DFT results

| formula | space group | case | method | remark | result |
|---|---|---|---|---|---|
| Au5GaSn4 | P1 | As atom occupying a Sn lattice site (As_Sn) (site 2 of 4), on 1 of 12 sublattice sites | HSE06 | - | electronic density of states near the Fermi level (within about 0.4 eV) 0.342 states/eV per atom |
| Ca5Ag | C2/m | - | r²SCAN | - | electronic density of states near the Fermi level (within about 0.4 eV) 1.003 states/eV per atom |
| La2ScPt2 | P4/mbm | Co atom occupying a Pt lattice site (Co_Pt), on 1 of 12 sublattice sites | HISS | - | electronic density of states near the Fermi level (within about 0.4 eV) 0.756 states/eV per atom |
| TaWS3Se | P1 | - | r2SCAN+D3(BJ) | - | electronic density of states near the Fermi level (within about 0.4 eV) 0.412 states/eV per atom |
| Ta5NbW3Ru3 | Pm | neutral vacant W site (Va_W) (site 3 of 3), supercell of 24 atoms | r²SCAN | doubtful: the average over energy may be far from the value at the Fermi level itself, and can even change the other way | electronic density of states near the Fermi level (within about 0.4 eV) 0.431 states/eV per atom |
| La8Ru3Pt2 | P-1 | - | PBEsol | - | electronic density of states near the Fermi level (within about 0.4 eV) 0.709 states/eV per atom |
| NiIn2Te4 | I-4 | I atom occupying a Te lattice site (I_Te), on 1 of 20 sublattice sites | PBEsol | - | electronic density of states near the Fermi level (within about 0.4 eV) 0.670 states/eV per atom; total spin moment ms of the cell 0.001 μ_B; largest local spin magnetic moment μ_spin 0.000 μ_B; spin polarisation in the vicinity of the Fermi level -1.12 % |
| VFe2Ni | P4/mmm | neutral interstitial H atom (H_i), supercell of 32 atoms | r2SCAN+rVV10 | doubtful | electronic density of states near the Fermi level (within about 0.4 eV) 0.539 states/eV per atom; spin polarisation in the vicinity of the Fermi level -83.65 %; total spin moment ms of the cell 21.57 μ_B; largest local spin magnetic moment μ_spin 2.425 μ_B |
| Mo2NiAl5 | P4/mmm | neutral vacant Ni site (Va_Ni), supercell of 32 atoms | r²SCAN | - | electronic density of states near the Fermi level (within about 0.4 eV) 0.438 states/eV per atom; spin polarisation in the vicinity of the Fermi level -41.60 %; total spin moment ms of the cell 2.423 μ_B; largest local spin magnetic moment μ_spin 0.653 μ_B |
| Hf3NbTi2C6 | C2/m | - | HSE06 | - | electronic density of states near the Fermi level (within about 0.4 eV) 0.141 states/eV per atom |
| Ba2HfFeO6 | Fm-3m | - | EV93 | - | electronic density of states near the Fermi level (within about 0.4 eV) 0.217 states/eV per atom; spin polarisation in the vicinity of the Fermi level 51.47 %; largest local spin magnetic moment μ_spin 3.354 μ_B |
| SnPt4Se10 | P-3m1 | Bi atom occupying a Sn lattice site (Bi_Sn), on 1 of 4 sublattice sites | GFN1-xTB (tight binding) | - | electronic density of states near the Fermi level (within about 0.4 eV) 0.286 states/eV per atom |
| BaSi2 | P6/mmm | - | HSE06 | - | electronic density of states near the Fermi level (within about 0.4 eV) 0.447 states/eV per atom |
| Lu3In5 | Cmmm | - | optB88-vdW | - | electronic density of states near the Fermi level (within about 0.4 eV) 0.535 states/eV per atom |
| MgCu4Bi | F-43m | Sn atom occupying a Bi lattice site (Sn_Bi), 12.5% Sn doping | HSE06 | - | electronic density of states near the Fermi level (within about 0.4 eV) 0.255 states/eV per atom |
| ordered Zr0.5Ti1.5Ge | I4mm | - | PBEsol | - | electronic density of states near the Fermi level (within about 0.4 eV) 0.918 states/eV per atom |
| Nb3Ni | Pm-3n | - | r²SCAN | - | electronic density of states near the Fermi level (within about 0.4 eV) 1.082 states/eV per atom; Hill shear modulus 84.35 GPa; Young's modulus E in the Hill approximation 220.6 GPa; elastic tensor component C11 362.5 GPa; elastic tensor component C12 105.8 GPa; elastic tensor component C44 63.28 GPa |
| Sc3Fe8Ga | R3m | - | OFR2 | - | electronic density of states near the Fermi level (within about 0.4 eV) 0.749 states/eV per atom; spin polarisation in the vicinity of the Fermi level -10.01 %; largest local spin magnetic moment μ_spin 1.851 μ_B |
| NiRh2S4 | I4_1/amd | Co atom occupying a Ni lattice site (Co_Ni), on 1 of 4 sublattice sites | PBEsol | - | electronic density of states near the Fermi level (within about 0.4 eV) 0.568 states/eV per atom |
| Ba2Cu6P3 | P-62m | Sr atom occupying a Ba lattice site (Sr_Ba), on 1 of 6 sublattice sites | PBEsol | - | electronic density of states near the Fermi level (within about 0.4 eV) 0.264 states/eV per atom |
| L10 VIr | P4/mmm | - | TM | - | electronic density of states near the Fermi level (within about 0.4 eV) 1.057 states/eV per atom |
| TaWS2Se2 | - | neutral vacant Se site (Va_Se) (next to 1 Ta and 2 W) in a sheet, supercell of 36 atoms | HSE06 | - | electronic density of states near the Fermi level (within about 0.4 eV) 0.281 states/eV per atom |
| Hf4FePt | P4/mcc | Al atom occupying a Fe lattice site (Al_Fe), on 1 of 4 sublattice sites | HISS | - | electronic density of states near the Fermi level (within about 0.4 eV) 0.699 states/eV per atom |
| FePtPdNi5 | Amm2 | Ga atom occupying a Pt lattice site (Ga_Pt), on 1 of 4 sublattice sites | PBEsol | - | electronic density of states near the Fermi level (within about 0.4 eV) 1.125 states/eV per atom; total spin moment ms of the cell 24.95 μ_B; largest local spin magnetic moment μ_spin 2.997 μ_B |
| B11 TiAg | - | - | vdW-DF-cx | - | electronic density of states near the Fermi level (within about 0.4 eV) 0.604 states/eV per atom |
| Pd2In3 | P-3m1 | - | LDA | - | electronic density of states near the Fermi level (within about 0.4 eV) 0.280 states/eV per atom |
| 1T-PtTe2 | - | - | OFR2 | - | electronic density of states near the Fermi level (within about 0.4 eV) 0.376 states/eV per atom |
| Ag2Cu7 | P-31m | neutral vacant Ag site (Va_Ag), supercell of 27 atoms | HSE06 | - | electronic density of states near the Fermi level (within about 0.4 eV) 0.236 states/eV per atom |
| hollandite KCr4O8 | - | Fe atom occupying a Cr lattice site (Fe_Cr), 12.5% Fe doping | OFR2 | - | electronic density of states near the Fermi level (within about 0.4 eV) 0.341 states/eV per atom; spin polarisation in the vicinity of the Fermi level 71.01 %; total spin moment ms of the cell 18 μ_B; largest local spin magnetic moment μ_spin 2.335 μ_B |
| SrGa6 | P4/mmm | neutral Sr interstitial (Sr_i), supercell of 28 atoms | HSE06 | - | electronic density of states near the Fermi level (within about 0.4 eV) 0.230 states/eV per atom |
| Hf2Pd9Sn | P4/mmm | - | r2SCAN+SOC | - | electronic density of states near the Fermi level (within about 0.4 eV) 0.162 states/eV per atom |
| Ti3AlN2 | P6_3/mmc | Bi atom occupying a Ti lattice site (Bi_Ti) (6-fold site), on 1 of 24 sublattice sites | AM05 | - | electronic density of states near the Fermi level (within about 0.4 eV) 0.489 states/eV per atom |